First-principles data

1. Li2PdP4O12 (P-1): r²SCAN shortest P–O bond length 1.46 Å, shortest Li–O bond length 1.94 Å, shortest Pd–O bond length 2.01 Å
2. Cu(PF6)F (Imma): r2SCAN+U average net Bader charge per Cu atom 1.51 e, average net Bader charge per P atom 4.00 e, average net Bader charge per F atom -0.79 e